DFT results

r2SCAN+rVV10 with HSE06 band edges run on rhombohedral ordered Sn₀.₅Ge₀.₅Te (R3m), As dopant on a Ge site, under the most favorable growth conditions for the defect (remark: further charges may be stable) finished: formation energy with Fermi level at valence band top (charge +1) = 0.61 eV, formation energy with Fermi level at valence band top (charge 0) = 0.83 eV, formation energy with Fermi level at valence band top (charge -1) = 0.86 eV
r2SCAN run on antiperovskite Ti₃InC(110) (Pm-3m), half a layer of Ti termination above TiInC finished: surface energy = 2.5 J/m²
r2SCAN+rVV10 run on SbOF3 (P21/c) finished: energy above hull = 59 meV/atom, cohesive energy = 3.78 eV/atom, density = 4.85 g/cm³, formation energy with spin-orbit coupling = -2.111 eV/atom
r2SCAN with HSE06 band edges run on podlesnoite (BaCa₂(CO₃)₂F₂), vacancy on the Ba sublattice (remark: further charges may be stable) finished: unpaired electrons (charge -1) = 1, unpaired electrons (charge -2) = 0.00
r2SCAN with HSE06 band edges run on orthorhombic BaGeOF₄ (Pbcm), vacancy on the F sublattice, site 8e, (x, y, z) = (0.32, 0.58, 0.52), μ limit with the lowest defect E_form (remark: further charges may be stable) finished: formation energy with Fermi level in mid gap = 0.65 eV
r2SCAN run on SrMg9Al2 (I41/amd), (100) surface, ending in SrMgAl over 2 Mg finished: work function = 3.3 eV
DD-RSH-CAM run on 2H-molybdenum(IV) selenide, native Mo interstitial (remark: The perfect crystal gains by a distortion that a defect or a carrier set off in another calculation, so it is probably unstable at 0 K, and these numbers are for the undistorted form) finished: transition level above valence band (+3/+2) = 0.15 eV, transition level below conduction band (+3/+2) = 1.29 eV, transition level above valence band (+2/+1) = 0.91 eV, transition level below conduction band (+2/+1) = 0.54 eV, transition level above valence band (+1/0) = 1.30 eV, transition level below conduction band (+1/0) = 0.15 eV
r2SCAN with HSE06 band edges run on K2Zr(BO3)2 (R-3m), Nd on K's site (remark: further charges may be stable) finished: emission width at 300 K (hole capture at charge +1) = 0.70 eV
r2SCAN with HSE06 band edges run on tetragonal Ca₂SiB₂O₇ (P-42₁m), native O interstitial finished: zero phonon line (electron capture at charge -1) = 4.60 eV, relaxation energy (electron capture at charge -1) = 1.91 eV, mean phonon energy (electron capture at charge -1) = 87 meV, classical barrier to nonradiative capture (electron capture at charge -1) = 0.95 eV, emission peak if radiative (electron capture at charge -1) = 2.69 eV, emission width at 300 K (electron capture at charge -1) = 1.00 eV
r2SCAN with HSE06 band edges run on orthorhombic Sr₂ScGaS₅ (Cmc2₁), Mg dopant on a Sc site, under the most favorable growth conditions for the defect finished: formation energy with Fermi level in mid gap = 0.25 eV
r2SCAN with HSE06 band edges run on Be5Te3Se2 (I-4m2), interstitial Se, in the growth that favours it most finished: formation energy with Fermi level in mid gap = 3.52 eV
r2SCAN+rVV10 run on orthorhombic ordered Zr₀.₇₅Ti₀.₂₅Te₅ (Amm2) finished: nearest neighbours (Te–Te) = 2.71 Å, nearest neighbours (Ti–Te) = 2.88 Å, nearest neighbours (Zr–Te) = 2.96 Å
r2SCAN+rVV10 run on tetragonal ordered Mg₀.₅Cd₀.₅Te (I-42d) finished: volume = 34 Å³ per atom
HSE06 run on 2H-gallium(III) antimonide, Sb antisite on the Ga site (remark: further charges may be stable) finished: transition level above valence band (+2/+1) = 0.27 eV, transition level below conduction band (+2/+1) = 0.47 eV, transition level above valence band (+1/0) = 0.49 eV, transition level below conduction band (+1/0) = 0.25 eV
r2SCAN+rVV10 with HSE06 band edges run on monoclinic bismuth disulfide (BiS₂) (C2/m), Cl dopant on a S site, lattice site 4i, frac. coords [0.16, 0, 0.84] finished: zero phonon line (hole capture at charge -1) = 0.89 eV, relaxation energy (hole capture at charge -1) = 0.48 eV, mean phonon energy (hole capture at charge -1) = 20 meV, lower bound on the Huang Rhys factor (hole capture at charge -1) = 23.8, classical barrier to nonradiative capture (hole capture at charge -1) = 0.09 eV, emission peak if radiative (hole capture at charge -1) = 0.41 eV
HSE06 run on 4H-carborundum (P6₃mc), Ga dopant on a Si site neighboring a vacancy on the Si sublattice (remark: Ga_Si–v_Si(-4) may not be converged; Ga_Si–v_Si can rearrange into a lower defect; v_Si(-4) may not be converged; v_Si can rearrange into a lower defect) finished: binding energy (positive if they attract) (Fermi level at the conduction band's bottom) = -1.18 eV